Calculated properties

RuSi in #221, under negative hydrostatic pressure | RPBE | σ_hyd (tensile, mean linear strain 0.8%): 5.53 GPa | σ_hyd (tensile, mean linear strain 2%): 12.6 GPa | σ_hyd (tensile, mean linear strain 4%): 21.7 GPa